Formula & Space group & System & Method & Remark & Result \\
\hline
interstitial O near the interface of amorphous HfO2 on amorphous InGaZnO4 & - & 1.1 Å into the amorphous HfO2 from interface 2, bonded to 1 Hf + 1 O + 1 Zn at charge +2, bonded to 3 Hf at charge -2 & HISS & one site in one model; its depth differs with its charge; the same calculation in HSE06 missed its lab check & effective correlation energy U_eff at charge state +1 -0.68 eV; effective correlation energy U_eff at charge state 0 2.15 eV \\
monoclinic ZrO2 & P21/c, no. 14 & manganese interstitial defect, chemical potentials referenced to the elemental phases & DFT-HSE06 & a lower state may be missing; a hybrid suits this metal reservoir poorly; not checked against measurements & ΔH_f (E_F = E_VBM + E_g/2) 0.10 eV \\
ZB GaAs & - & gallium-site carbon, net charge +1 e & HSE06 (partly with r²SCAN force constants) + T-matrix & not checked against measurements; the defect's scattering is probably a little low; a charged defect's resonance can depend on the cell's size & lowest frequency of resonant phonon scattering, identified from phase shifts, sharp or broad 3.7 THz \\
amorphous In-Ga oxide (In:Ga = 1:1) & - & O atom (bonded to 3 Ga; 3.40 Å from the defect) at interstitial H (charge +1; as a hydroxyl; nearest metals Ga at 2.4 Å, Ga at 2.7 Å, In at 2.8 Å, In at 2.8 Å and In at 2.8 Å) & DFT-r2SCAN & not checked against measurements; a learned potential made the glass; without the cell's charged background, about 0.2 eV higher per unit of positive charge; with the core hole its sign may differ & O 1s binding energy shift without final-state effects, relative to the O average in the defect-free film 1.09 eV; O 1s BE shift (initial state only, same atom, defective minus pristine) 0.11 eV \\
H3PO4-mediated hydrolytic B-O cleavage of B(OH)F-OSi(OH)3 (a cluster representing borosilicate glass) in water & - & microsolvated by 3 extra waters, 1 mol/L etchant, associative route & ωB97M-V/SMD//B3LYP-D4 & this method missed its lab check; rough, as its top isn't a saddle & Gibbs free energy of activation ΔG‡ at 25 °C for the greatest climb from the reactants or any previously reached minimum (whether or not on the path) 46.9 kJ mol⁻¹; log10 of the Eyring rate constant per bond (s⁻¹) at 25 °C and 1 M etchant 4.6; log_10 of the second-order transition-state theory rate constant per bond in M⁻¹ s⁻¹ (25 °C, dilute limit) 6.3 \\
a-InGaZnO4 (cooling rate 3 K/ps) & - & O atom (bonded to 1 In and 2 Ga; 2.89 Å from the defect) at an O vacancy with one H 3.7 Å away (charge -1; as H on metal; the missing O was bonded to 1 In, 1 Ga and 2 Zn; the metals nearest to the vacant site are Ga at 1.2 Å, Ga at 1.7 Å, Ga at 2.8 Å, Zn at 3.0 Å and In at 3.3 Å) & DFT-r2SCAN & not checked against measurements; a learned potential made the glass; it may ionize in a larger cell; metals trap two of the electrons, and in HSE06 such forms are almost never as stable as charge +1; without the cell's charged background, about 0.2 eV higher per unit of positive charge; with the core hole its sign may differ & O 1s binding energy shift without final-state effects, relative to the O average in the defect-free film 0.07 eV; O 1s BE shift (initial state only, same atom, defective minus pristine) 0.09 eV \\
In2O3 in non-crystalline form & - & reaction In-O + NH3 → In-NH2 + H-O of one molecule with one In-O bond, at one 2.1 Å bond chosen for a low-lying TS, where the attacked In has 5 O neighbors and the leaving O has 4 In, at 109°, 122° and 123° to the bond & transition-state theory on r²SCAN+rVV10 & not checked against measurements; a learned potential made the glass; other bonds change too; may be several orders of magnitude too high; the search is unsure in glasses with a metal; leaves out any barrier to the bond's final parting; includes a lasting rearrangement of the glass; no tunnelling or back reaction & reaction rate per bond at 25 °C in equilibrium with a gas reservoir at 1 bar (log10 of the value in s⁻¹) -8.1 \\
amorphous indium zinc oxide with an atomic In:Zn ratio of 2:1 & - & O atom (bonded to 3 In at 2.04 to 2.17 Å), non-defective cell, melt-quench realization 4 & r²SCAN with semicore states & such values missed their lab check; a learned potential made the glass & ¹⁷O quadrupolar coupling constant C_Q 4.09 MHz \\
first intermediate in the aqueous cleavage of the Si-O bond of Si(OH)F2-OH by H3PO4 with H3O⁺ & - & 3 further explicit waters, etchant at 1 mol/L, its parts already together, associative path; at this point: adduct & ωB97M-V/SMD//B3LYP-D4 & - & Si-O Wiberg bond order (bond to the leaving group) 0.67; IAO atomic charge at the Si centre 1.98 e; q_IAO(leaving O) -0.85 e \\
amorphous In-Ga oxide (In:Ga = 2:1) & - & O atom (bonded to 2 In and 1 Ga; 3.80 Å from the defect) at an O vacancy holding one H (charge +1; as H on metal; the missing O was bonded to 2 In and 1 Ga; nearest metals Ga at 1.9 Å, In at 2.1 Å, In at 2.2 Å, In at 3.4 Å and In at 3.6 Å) & DFT-r2SCAN & such values missed their lab check; a learned potential made the glass & ¹⁷O quadrupolar coupling constant C_Q 4.77 MHz; asymmetry parameter η of the electric field gradient tensor 0.55 \\
reaction Mo((CH3)3CN)2(N(CH3)2)2* → Mo((CH3)3CN)2(CH3NCH2)(N(CH3)2)* + H* on Mo(110) precovered with 2.3 (CH3)3CN per nm² & - & surface cell area 1.75 nm² & optB88-vdW//rev-vdW-DF2 & the same calculation in rev-vdW-DF2 missed its lab check on clean surfaces' barriers & activation energy from the adsorbed reactant 0.67 eV \\
alpha-cristobalite SiO2 (101) surface carrying 4.9 × 10¹⁴ single silanols/cm² & - & band of the Si-O stretch of OH bonded to Si (mixed with the bend of OH bonded to Si; motion of the slab's own bonds; 7 modes per cell) at the reacting site before the step O-SiMe3* + WF6 → O-WF5* + SiMe3F (earlier: SiMe3(NMe2) binds at O-H and loses NMe2 as HNMe2), cell area 1.6 nm² & rev-vdW-DF2 & not checked against measurements & infrared intensity per cell for polarization perpendicular to the surface 490 km/mol \\
reaction in which HF2⁻, accompanied by NH4⁺, splits the Si–N bond of the silicon nitride model fragment Si(NH2)2(OH)-NH2 in an aqueous medium & - & 3 additional explicit water molecules, 1 M preassociated etchant, associative pathway & PBE0-D3(BJ)/SMD//B3LYP-D4 & this method missed its lab check; ωB97M-V's Si-N barriers are far below those from measured etch rates & Gibbs free energy of activation ΔG‡ at 25 °C for the greatest climb from the reactants or any previously reached minimum (whether or not on the path) 27.1 kJ mol⁻¹; log₁₀(k_TST/s⁻¹) per bond (25 °C, [preassociated etchant] = 1 M) 8.0 \\
HfN & Fm-3m, no. 225 & unsupported nanowire of diameter 1.02 nm with its axis along [100], made, wire stoichiometry Hf16N16, 32 atoms in the 1D unit cell, temperature 300 K, axial current flow & RPBE on rescaled r²SCAN geometries & not checked against measurements & ballistic conductance G with a rigid -0.2 eV shift of the Fermi level 9.10 G₀; ballistic conductance G with a rigid -0.1 eV shift of the Fermi level 9.18 G₀; ballistic conductance G with a rigid +0.1 eV shift of the Fermi level 11.0 G₀; ballistic conductance G with a rigid +0.2 eV shift of the Fermi level 12.1 G₀ \\
ordered Ga0.5Al0.5Sb & P-4m2, no. 115 & aluminum-site cobalt, ordered alloy & r²SCAN+rVV10 with HSE06 band edges & spin-orbit coupling matters here, and is left out; less sure for a partly filled d or f shell; this method missed its lab check & (-1/0) thermodynamic transition level above the valence band edge 0.11 eV; (-1/0) thermodynamic transition level below the conduction band edge 0.99 eV \\
Al substituting for Zn near the a-Al2O3/a-InGaZn4O7 interface & - & 3.8 Å into the amorphous InGaZn4O7 from interface 2, at a site bonded to 5 O, Fermi level at the VBM of amorphous InGaZn4O7, against fcc Al and hcp Zn & DFT-r2SCAN & one site in one model; not checked against measurements & defect formation energy in charge state +1 -5.40 eV \\
Al(iPr-amd)I adsorbed on Al/Cu-terminated θ-CuAl2(101) & - & iPr-amd: N,N'-diisopropylacetamidinate & r²SCAN+rVV10//rev-vdW-DF2 & the same calculation in rev-vdW-DF2 missed its lab check & formation energy with Al(s), CH4(g), NH3(g), HI(g) and H2(g) as reference species 3.76 eV \\
fifth transition state in the aqueous cleavage of the Si-Ge bond of Si(OH)F2-GeH3 (a cluster model of SiGe) by HF2⁻ & - & 3 further explicit waters, etchant at 1 mol/L, associative path; at this point: H transfer & ωB97M-V/SMD//B3LYP-D4 & - & IAO atomic charge at the Si centre 2.05 e; q_IAO(leaving Ge) -0.21 e \\
Ni2Si & Pnma, no. 62 & zinc diffusion via vacancies, replacing nickel, paired with a nickel vacancy, b the shortest and c the longest axis & DFT-r2SCAN & not checked against measurements & impurity–vacancy binding energy (positive if attractive) 0.16 eV \\
a Si vacancy near the interface of HfSiO4 on Si(001) & - & 8.6 Å into the Si from interface 1, the upper (001) face of Si against HfSiO4, at a site bonded to 4 Si, Fermi level at the VBM of Si, against Si & DFT-HSE06 & one site in one model; the defect moves or rebonds away from this site; not converged with the cell's size; not checked against measurements & defect formation energy in charge state -1 4.74 eV \\
Ga-La co-doped h-BN-like AlN (4.17% Ga, 4.17% La of cation sites), constrained to be planar & - & fully relaxed Al44Ga2La2N48 supercell, one special quasi-random structure & DFT (LDA) & not checked against measurements & relative energy (wurtzite phase = 0) 235.7 meV per formula unit \\
H-saturated Ge(100)-(2×1) dimer surface, one H per dimer atom & - & reaction Ge-H* + GaMe3 → Ge-Me* + GaHMe2 (ligand's swap with surface hydrogen), 1.28 nm² surface cell & r²SCAN+rVV10 & not checked against measurements & adsorption energy before reaction (negative if bound) -0.53 eV; ΔE_rxn from the separated reactants to the separated products 0.02 eV; E(adsorbed products) − E(separated reactants), before desorption -0.49 eV; energy cost of desorbing the gaseous product from the surface 0.51 eV \\
gaseous Hf(vinyl)4 & - & name: tetravinylhafnium & binary-encounter-Bethe (BEB) theory on G0W0 levels//ωB97X-D3(BJ) & not checked against measurements & total electron ionization cross section at 10 eV 0.160 Å²; total electron ionization cross section at 12 eV 2.24 Å²; total electron ionization cross section at 15 eV 5.69 Å²; total electron ionization cross section at 20 eV 11.7 Å²; total electron ionization cross section at 30 eV 19.9 Å²; total electron ionization cross section at 50 eV 26.0 Å² \\
single Cr atom adsorbed on Au(100) & - & - & transition-state theory on RPBE with r²SCAN+rVV10's prefactor & the same calculation in r2SCAN+rVV10 missed its lab check on barriers & single-path hopping rate in the most favorable direction at 25 °C 31 s⁻¹; single-path hopping rate in the most favorable direction at 100 °C 5300 s⁻¹; single-path hopping rate in the most favorable direction at 250 °C 1.9e+06 s⁻¹; single-path hopping rate in the most favorable direction at 400 °C 4.8e+07 s⁻¹ \\